According to r²SCAN+rVV10, rhombohedral RbSCN (space group R3m, No. 160) has a crystal density of 2.53 g/cm3, a signed distance to the hull of all other phases (positive above) of 87 meV atom⁻¹ and an atomisation energy per atom of 4.58 eV atom⁻¹.

According to r²SCAN+rVV10, monoclinic PbSn4SiO4(PO4)2 (space group P21, No. 4) has an average volume per atom of 14.9 A^3/atom.

At the r²SCAN+rVV10, from the Fermi surface level, rhombohedral Zr2PCl2 (space group R-3m, No. 166) shows an average plasma frequency of 1.74 eV.

According to DFT-r2SCAN, orthorhombic TiO2 (titanium oxide) (space group Pnma, No. 62) has an optical dielectric constant of 6.68, a frequency of the lowest-lying optic mode at the zone centre of 60 cm^-1, a top of the phonon spectrum at Γ with the LO–TO correction applied of 801 cm^-1 and an average polar-mode frequency ⟨ω⟩ of 270 cm^-1. When TiO2 (rutile, P42/mnm) is measured, the electronic permittivity is 7 (single crystal, direction not clearly stated).